Crystal & System & Method & Remark & Result \\
\hline
pair of neutral Be and O atoms in vacuum & head-on approach along the lowest potential curve found, at the stated c.m. energy & scalar-relativistic r2SCAN & not checked against measurements & minimum interatomic separation R_min in a collision at 1 eV 0.987 angstrom; minimum interatomic separation R_min in a collision at 3 eV 0.950 angstrom; minimum interatomic separation R_min in a collision at 10 eV 0.862 angstrom; minimum interatomic separation R_min in a collision at 30 eV 0.724 angstrom; minimum interatomic separation R_min in a collision at 100 eV 0.500 angstrom; minimum interatomic separation R_min in a collision at 300 eV 0.3168 angstrom \\
pair of neutral Ar and Ti atoms in vacuum & head-on approach along the lowest potential curve found, at the stated c.m. energy & scalar-relativistic PBE0 & not checked against measurements & minimum interatomic separation R_min in a collision at 1 eV 2.178 angstrom; minimum interatomic separation R_min in a collision at 3 eV 1.887 angstrom; minimum interatomic separation R_min in a collision at 10 eV 1.571 angstrom; minimum interatomic separation R_min in a collision at 30 eV 1.275 angstrom; minimum interatomic separation R_min in a collision at 100 eV 0.950 angstrom; minimum interatomic separation R_min in a collision at 300 eV 0.715 angstrom \\
pair of neutral Co and Hg atoms in vacuum & head-on approach along the lowest potential curve found, at the stated c.m. energy & scalar-relativistic MP2 & not checked against measurements; far from CCSD(T), as second order isn't enough & minimum interatomic separation R_min in a collision at 10 eV 1.659 angstrom \\
pair of neutral Cr and Zr atoms in vacuum & head-on approach along the lowest potential curve found, at the stated c.m. energy & scalar-relativistic Hartree-Fock & not checked against measurements & minimum interatomic separation R_min in a collision at 3 eV 1.963 angstrom; minimum interatomic separation R_min in a collision at 10 eV 1.580 angstrom; minimum interatomic separation R_min in a collision at 30 eV 1.292 angstrom; minimum interatomic separation R_min in a collision at 100 eV 1.019 angstrom; minimum interatomic separation R_min in a collision at 300 eV 0.804 angstrom; minimum interatomic separation R_min in a collision at 1000 eV 0.583 angstrom \\
pair of neutral H and N atoms in vacuum & head-on approach along the lowest potential curve found, at the stated c.m. energy & scalar-relativistic Hartree-Fock & not checked against measurements & minimum interatomic separation R_min in a collision at 1000 eV 0.0701 angstrom \\
pair of neutral C and Rb atoms in vacuum & head-on approach along the lowest potential curve found, at the stated c.m. energy & scalar-relativistic ωB97M-V & not checked against measurements & minimum interatomic separation R_min in a collision at 1000 eV 0.390 angstrom; minimum interatomic separation R_min in a collision at 3000 eV 0.2417 angstrom \\
pair of neutral C and Ag atoms in vacuum & head-on approach along the lowest potential curve found, at the stated c.m. energy & scalar-relativistic LDA & not checked against measurements & minimum interatomic separation R_min in a collision at 1000 eV 0.412 angstrom; minimum interatomic separation R_min in a collision at 3000 eV 0.2653 angstrom \\
pair of neutral C and Cs atoms in vacuum & head-on approach along the lowest potential curve found, at the stated c.m. energy & scalar-relativistic MP2 & not checked against measurements & minimum interatomic separation R_min in a collision at 1000 eV 0.441 angstrom; minimum interatomic separation R_min in a collision at 3000 eV 0.2786 angstrom \\
pair of neutral Cl and Re atoms in vacuum & head-on approach along the lowest potential curve found, at the stated c.m. energy & scalar-relativistic ωB97M-V & not checked against measurements; lacks spin-orbit coupling, which matters here & minimum interatomic separation R_min in a collision at 1 eV 1.740 angstrom; minimum interatomic separation R_min in a collision at 3 eV 1.673 angstrom; minimum interatomic separation R_min in a collision at 10 eV 1.528 angstrom; minimum interatomic separation R_min in a collision at 30 eV 1.322 angstrom; minimum interatomic separation R_min in a collision at 100 eV 1.062 angstrom \\
pair of neutral Ar and Zr atoms in vacuum & head-on approach along the lowest potential curve found, at the stated c.m. energy & scalar-relativistic r2SCAN & not checked against measurements & minimum interatomic separation R_min in a collision at 300 eV 0.808 angstrom; minimum interatomic separation R_min in a collision at 1000 eV 0.550 angstrom; minimum interatomic separation R_min in a collision at 3000 eV 0.3761 angstrom \\
pair of neutral Cl and Se atoms in vacuum & head-on approach along the lowest potential curve found, at the stated c.m. energy & scalar-relativistic r2SCAN & not checked against measurements & minimum interatomic separation R_min in a collision at 1000 eV 0.521 angstrom; minimum interatomic separation R_min in a collision at 3000 eV 0.3462 angstrom \\
pair of neutral Mn and Se atoms in vacuum & head-on approach along the lowest potential curve found, at the stated c.m. energy & scalar-relativistic CCSD(T) & not checked against measurements & minimum interatomic separation R_min in a collision at 1 eV 1.744 angstrom; minimum interatomic separation R_min in a collision at 3 eV 1.662 angstrom; minimum interatomic separation R_min in a collision at 10 eV 1.495 angstrom; minimum interatomic separation R_min in a collision at 30 eV 1.279 angstrom; minimum interatomic separation R_min in a collision at 300 eV 0.788 angstrom; minimum interatomic separation R_min in a collision at 1000 eV 0.552 angstrom \\
pair of neutral Co and Bi atoms in vacuum & head-on approach along the lowest potential curve found, at the stated c.m. energy & scalar-relativistic ωB97M-V & not checked against measurements & minimum interatomic separation R_min in a collision at 1000 eV 0.667 angstrom; minimum interatomic separation R_min in a collision at 3000 eV 0.4888 angstrom \\
pair of neutral Pd and Au atoms in vacuum & head-on approach along the lowest potential curve found, at the stated c.m. energy & scalar-relativistic PBE0 & not checked against measurements & minimum interatomic separation R_min in a collision at 1000 eV 0.744 angstrom; minimum interatomic separation R_min in a collision at 3000 eV 0.548 angstrom \\
an isolated pair of neutral Cl and K atoms & lowest electronic state found, head-on collision, by centre-of-mass energy & scalar-relativistic r2SCAN & not checked against measurements & minimum interatomic separation R_min in a collision at 1000 eV 0.4531 angstrom; minimum interatomic separation R_min in a collision at 3000 eV 0.2926 angstrom \\
pair of neutral Be and P atoms in vacuum & head-on approach along the lowest potential curve found, at the stated c.m. energy & scalar-relativistic LDA & not checked against measurements & minimum interatomic separation R_min in a collision at 1 eV 1.453 angstrom; minimum interatomic separation R_min in a collision at 3 eV 1.364 angstrom; minimum interatomic separation R_min in a collision at 10 eV 1.167 angstrom; minimum interatomic separation R_min in a collision at 30 eV 0.907 angstrom; minimum interatomic separation R_min in a collision at 100 eV 0.622 angstrom; minimum interatomic separation R_min in a collision at 300 eV 0.4274 angstrom \\
pair of neutral Y and Sn atoms in vacuum & head-on approach along the lowest potential curve found, at the stated c.m. energy & scalar-relativistic Hartree-Fock & not checked against measurements & minimum interatomic separation R_min in a collision at 1 eV 2.347 angstrom; minimum interatomic separation R_min in a collision at 3 eV 2.182 angstrom; minimum interatomic separation R_min in a collision at 10 eV 1.858 angstrom; minimum interatomic separation R_min in a collision at 30 eV 1.557 angstrom; minimum interatomic separation R_min in a collision at 100 eV 1.225 angstrom; minimum interatomic separation R_min in a collision at 300 eV 0.946 angstrom \\
pair of neutral H and Y atoms in vacuum & head-on approach along the lowest potential curve found, at the stated c.m. energy & scalar-relativistic ωB97M-V & not checked against measurements & minimum interatomic separation R_min in a collision at 1000 eV 0.1792 angstrom; minimum interatomic separation R_min in a collision at 3000 eV 0.0947 angstrom \\
pair of neutral Na and W atoms in vacuum & head-on approach along the lowest potential curve found, at the stated c.m. energy & scalar-relativistic MP2 & not checked against measurements; lacks spin-orbit coupling, which matters here & minimum interatomic separation R_min in a collision at 30 eV 1.282 angstrom; minimum interatomic separation R_min in a collision at 100 eV 0.986 angstrom \\
pair of neutral W and Hg atoms in vacuum & head-on approach along the lowest potential curve found, at the stated c.m. energy & scalar-relativistic CCSD(T) & not checked against measurements; lacks spin-orbit coupling, which matters here & minimum interatomic separation R_min in a collision at 1 eV 2.290 angstrom; minimum interatomic separation R_min in a collision at 3 eV 2.107 angstrom; minimum interatomic separation R_min in a collision at 30 eV 1.567 angstrom; minimum interatomic separation R_min in a collision at 100 eV 1.268 angstrom \\
an isolated pair of neutral O and Sn atoms & lowest electronic state found, head-on collision, by centre-of-mass energy & scalar-relativistic ωB97M-V & not checked against measurements & minimum interatomic separation R_min in a collision at 1 eV 1.423 angstrom; minimum interatomic separation R_min in a collision at 3 eV 1.384 angstrom; minimum interatomic separation R_min in a collision at 10 eV 1.289 angstrom; minimum interatomic separation R_min in a collision at 30 eV 1.140 angstrom; minimum interatomic separation R_min in a collision at 100 eV 0.905 angstrom; minimum interatomic separation R_min in a collision at 300 eV 0.678 angstrom \\
pair of neutral F and Kr atoms in vacuum & head-on approach along the lowest potential curve found, at the stated c.m. energy & scalar-relativistic CCSD(T) & not checked against measurements & minimum interatomic separation R_min in a collision at 1000 eV 0.4354 angstrom; minimum interatomic separation R_min in a collision at 3000 eV 0.2841 angstrom \\
pair of neutral V and Hf atoms in vacuum & head-on approach along the lowest potential curve found, at the stated c.m. energy & scalar-relativistic r2SCAN & not checked against measurements; r2SCAN's free V atom has a configuration that isn't the lowest in CCSD(T); lacks spin-orbit coupling, which matters here & minimum interatomic separation R_min in a collision at 1 eV 1.672 angstrom; minimum interatomic separation R_min in a collision at 3 eV 1.598 angstrom; minimum interatomic separation R_min in a collision at 10 eV 1.455 angstrom; minimum interatomic separation R_min in a collision at 30 eV 1.272 angstrom; minimum interatomic separation R_min in a collision at 100 eV 1.041 angstrom \\
pair of neutral V and I atoms in vacuum & head-on approach along the lowest potential curve found, at the stated c.m. energy & scalar-relativistic Hartree-Fock & not checked against measurements & minimum interatomic separation R_min in a collision at 1000 eV 0.617 angstrom; minimum interatomic separation R_min in a collision at 3000 eV 0.4337 angstrom \\